At the Vashishta (force field) level, orthorhombic tridymite (SiO2) (C2221, orthorhombic) (-1.5% [010] uniaxial strain) shows a ΔE vs. the undeformed cell of 0.535 meV per atom and a uniaxial stress (tension positive) of -0.765 GPa. According to PBEsol, Pb2CGe (P3m1, trigonal) has a min. optical phonon freq. at Γ (imag. as negative) of 28.42 cm⁻¹. At the PBE level, HfZr3C2N2 (Cm, monoclinic) (under biaxial strain of -1.5% in the (100) plane) shows a DOS near EF (about ±0.2 eV) of 0.255 states/eV per atom, a ΔE vs. the undeformed cell of 9.294 meV per atom and a mean in-plane normal stress in the tension-positive convention of -8.063 GPa. According to GW (G0W0 from PBE), hexagonal HgO (under biaxial strain of +1.5% in the (0001) plane) has a computed direct band gap of 2.310 eV. According to PBE, Nb2Co3Ag (R-3m) (-1.5% uniaxial strain along [1-100]) has an atomic volume of 14.2 Å³ per atom. In experiments on SnS2 (P-3m1), the formation enthalpy is -40 kcal/mol (298 K). At the PET-OMat-S+D3(BJ) (machine-learned potential) level, SnS2 (Pa-3) shows a ΔHf of -0.35 eV per atom. According to r2SCAN+D3(BJ), Mo3NbS8 (P-6m2) has a DOS near EF (about ±0.4 eV) of 0.194 states/eV per atom. According to PBEsol, rock-salt BaTe (Fm-3m) (+2.4% uniaxial strain along [001]) has a static dielectric constant κ of 13.4. According to HSE06@PBE, a nanosheet of CdZnF4 (uniaxial Δa/a0 = +3.6% at fixed transverse dimensions, with a the shortest lattice vector) has an electron affinity (EA) of 4.31 eV. At the PET-MAD-S 1.6 (machine-learned potential) level, AgCuAl2S4 (I-4, tetragonal) shows a compression modulus of 74 GPa. According to Stillinger-Weber (force field), Cd5ZnS6 (P3m1, trigonal) (under biaxial strain of +1% in the (0001) plane) has a ΔE vs. the undeformed cell of 2.167 meV per atom and a mean in-plane normal stress in the tension-positive convention of 1.421 GPa. At the PBEsol level, MgZn3Se2Te2 (P3m1, trigonal) shows an atomic volume of 26.1 Å³ per atom. At the r2SCAN level, SrAg2Zn2 (I4/mmm, tetragonal) shows a DOS near EF (about ±0.2 eV) of 0.431 states/eV per atom. At the SevenNet-0 (machine-learned potential) level, ScInN2 (P3m1, trigonal) shows an atomic volume of 15.3 Å³ per atom. According to HSE06, Ba3Zr2TiO9 (P4/mmm, tetragonal) (+1% [110] uniaxial strain) has a computed direct band gap of 3.409 eV. According to r2SCAN, CdZnSc4O8 (F-43m, cubic) (+3% shear deformation between [110] and [001]) has a computed energy gap of 3.56 eV. According to PBE+D3(BJ), CdI2-type MgI2 (under biaxial strain of -1.2% in the (0001) plane) (remark: without LO-TO splitting) has a maximum zone-center phonon frequency (no LO-TO splitting) of 274 cm⁻¹. According to PBEsol, PdNiGeSi (Pmn21, orthorhombic) has a distance from germanium to the furthest atom in its first coordination sphere of 2.795 Å. According to PBEsol, ScTiInC (P-6m2) has a volumetric mass density of 5.668 g cm⁻³, an average nearest-neighbor distance of 2.393 Å, a cell parameter a of 3.191 Å, a lattice constant c of 14.60 Å and a mean distance between the titanium site and the 3 closest atoms of 2.111 Å. At the PET-OMat-S (machine-learned potential) level, LiCNi3 (Pm-3m, cubic) shows a ΔHf of -0.10 eV per atom. At the PBE level, Ti2NiSi6 (Immm, orthorhombic) shows an atomic volume of 15.4 Å³ per atom. According to PBEsol, Nb3CS2 (P-3m1, trigonal) (at p = 6 GPa) has an atomic volume of 13.6 Å³ per atom. In experiments on NdMnO3 (orthorhombic perovskite, Pnma), the ordered moment is 4.1 μB (for Mn, 2 K, A-type antiferromagnetic Mn order, neutron powder diffraction). At the WC level, NdMnO3 (Pm-3m, cubic) (remark: not the ground state) shows a DOS near EF (about ±0.2 eV) of 1.608 states/eV per atom, a spin polarisation near the Fermi level of 85.06 % and a maximum spin magnetic moment on a single atom of 3.213 μ_B. At the revPBE level, Al8P3NAs4 (R3m, rhombohedral) shows an atomic volume of 21.0 Å³ per atom.